Calculated properties

At the PBE level, Ti2NbVO8 (Pmmm, orthorhombic) (-0.5% (001) biaxial strain) shows a D(E) averaged from about 0.4 eV below to about 0.4 eV above EF of 0.415 states/eV per atom, a spin polarisation near the Fermi level of 59.32 %, a largest local spin magnetic moment μ_spin of 1.075 μB, a strain energy of 0.993 meV/atom and a mean biaxial stress (tension positive) of -2.783 GPa. At the LDA level, FeGeSi (Ima2) (no spin) (remark: doubtful) shows a D(E) averaged from about 0.4 eV below to about 0.4 eV above EF of 0.807 states/eV per atom.